Q: What does DFT (r2SCAN) give for interstitial O at the perfect basal screw dislocation in GaN (gallium nitride) (No. 186) (Burgers vector 1/3⟨11-20⟩, line along ⟨11-20⟩, core structure: shuffle set, in the middle of a six-membered ring, one defect per 12.7 Å of line) (remark: this method missed its lab check in Si; the core shifts or is rebuilt, so it depends on the defects' spacing)?
A: The defect–dislocation binding energy at E$_{F}$ = E$_{V}$ + 0.16 eV, positive for attraction is 2.80 eV and the defect–dislocation binding energy at E$_{F}$ = E$_{V}$ + 2.15 eV, positive for attraction is 3.78 eV.

Q: What does DFT (r2SCAN) give for O on Sb's site at the Sb core of the 90° Shockley partial in GaSb (gallium antimonide) (No. 216) (Burgers vector 1/6⟨112⟩, line along ⟨110⟩, glide plane (111), core structure: glide set, with the double-period reconstruction, one defect per 17.3 Å of line) (remark: this method missed its lab check in Si; includes the potential of a charged line, which depends on the cell)?
A: The defect–dislocation binding energy at E$_{F}$ = E$_{V}$ + 0.07 eV, positive for attraction is 1.67 eV and the defect–dislocation binding energy at E$_{F}$ = E$_{V}$ + 0.35 eV, positive for attraction is 1.91 eV.

Q: What does DFT (r2SCAN) give for the In vacancy at the In core of the Lomer edge dislocation in InP (indium phosphide) (No. 216) (Burgers vector 1/2⟨110⟩, line along ⟨110⟩, glide plane (001), core structure: 5/7 ring, one defect per 16.7 Å of line) (remark: this method missed its lab check in Si; may be much too strong, as the cell's other dislocations add to the shear; includes the potential of a charged line, which depends on the cell; the crystal between the cell's cores is strongly sheared; a neighbour fills the vacancy at the core or in the bulk)?
A: The defect–dislocation binding energy for q = +1, positive for attraction is 2.34 eV.

Task: estimate the DFT (r2SCAN) result for interstitial As at the 90° Shockley partial in Si (No. 227) (Burgers vector 1/6⟨112⟩, line along ⟨110⟩, glide plane (111), core structure: glide set, with the double-period reconstruction, one defect per 15.4 Å of line) (remark: this method missed its lab check; the core shifts or is rebuilt, so it depends on the defects' spacing).
Answer: defect–dislocation binding energy at E$_{F}$ = E$_{V}$ + 0.07 eV, positive for attraction 2.70 eV and defect–dislocation binding energy at E$_{F}$ = E$_{V}$ + 0.59 eV, positive for attraction 2.86 eV